First-principles data

Calculations on alpha-UO3 in P-3m1 with r²SCAN yield a density of 9.29 g/cm³, an energy above competing phases of 66 meV/atom and a cohesive energy of 6.67 eV/atom. Experiment gives it a density of 8.34 g/cm³ (UO3(I), hexagonal, calculated from X-ray cell, X-ray diffraction).
Calculations on PbSnF6 in R-3 with r²SCAN yield a density of 6.78 g/cm³ and a cohesive energy of 4.10 eV/atom.
With r²SCAN, we obtain for V3AlN in Cmcm a density of 5.40 g/cm³, a cohesive energy of 5.21 eV/atom and a states at Fermi level of 0.707 per eV per atom.
Calculations on KVTeO5 in P-1 with r²SCAN yield a density of 3.41 g/cm³, an energy above competing phases of 13 meV/atom and a cohesive energy of 4.74 eV/atom.
With PBE, we obtain for ThRuSb in F-43m a density of 10.02 g/cm³, an energy above competing phases of 110 meV/atom, a cohesive energy of 5.83 eV/atom and a states at Fermi level of 2.18 per eV per atom.
Calculations on YSF in P-3m1 with r²SCAN yield a density of 3.97 g/cm³, an energy above competing phases of 32 meV/atom and a cohesive energy of 5.97 eV/atom. In experiments on YSF (hexagonal β, P63/mmc), the density is 3.93 g/cm³ (293 K, directly measured, not X-ray, direct density measurement).
Calculations on NiCuZn in Cmmm with r²SCAN yield a density of 8.99 g/cm³, an energy above competing phases of 25 meV/atom, a cohesive energy of 3.48 eV/atom and a states at Fermi level of 0.32 per eV per atom.
Calculations on NaPa4 in P4/nmm with r²SCAN yield a density of 11.51 g/cm³, a cohesive energy of 5.08 eV/atom and a states at Fermi level of 2.025 per eV per atom.
Calculations on EuCu4As2 in R-3m with r²SCAN yield a density of 8.14 g/cm³, an energy above competing phases of 24 meV/atom, a cohesive energy of 3.80 eV/atom and a states at Fermi level of 0.33 per eV per atom.
Calculations on Ag3SBr in R3 with r²SCAN yield a density of 6.46 g/cm³, an energy above competing phases of 13 meV/atom and a cohesive energy of 2.82 eV/atom.
Calculations on ThNiSi3 in I4mm with r²SCAN yield a density of 7.57 g/cm³, an energy above competing phases of 83 meV/atom, a cohesive energy of 5.53 eV/atom and a states at Fermi level of 0.40 per eV per atom.
Calculations on Ca4Bi2Te in Cc with r2SCAN+rVV10 yield a density of 5.38 g/cm³, an energy above competing phases of -14 meV/atom and a cohesive energy of 3.67 eV/atom.